SiO2 (amorphous, dried, strained and exposed Si, free OH: 1.4/nm²), surface Si atom (bonded to 3 O, and to O of the adsorbate; 1.6 Å below the adsorbate-free surface's top heavy atom) beside reacted Hf(OMe)4 (split into C3H9HfO3 (on O and Si) and CH3O (on Si)), areal coverage of 0.69 per square nanometer | PBEsol ΔSCF on r2SCAN+rVV10 geometries (remark: its lab check passed, but had no case like this; one small patch, and a learned potential made the glass; the surface is metastable, as it has a lower form; other products may be lower) | Si 2p3/2 core ionization energy (relative to the vacuum level of the surface with no adsorbate, calibrated using one experimental peak): 109.38 eV | Si 2p3/2 CLS relative to the substrate component: 0.81 eV
(111) face of silicon whose topmost atoms each carry a single hydrogen atom, surface Si atom (bonded to 3 Si, and to O of the adsorbate; 0.8 Å below the adsorbate-free surface's top heavy atom) beside reacted MoO2Cl2 (split into Cl2MoO (on H and Si) and O (on Si)), areal coverage of 0.87 per square nanometer | r2SCAN ΔSCF on r2SCAN+rVV10 geometries (remark: its lab check passed, but had no case like this; other products may be lower) | Si 2p3/2 core ionization energy (relative to the vacuum level of the surface with no adsorbate, calibrated using one experimental peak): 104.84 eV | Si 2p3/2 CLS relative to the substrate component: 0.85 eV | initial-state Si 2p3/2 chemical shift referenced to the substrate signal: 0.64 eV | final-state component of the Si 2p3/2 CLS (referenced to the substrate line): 0.21 eV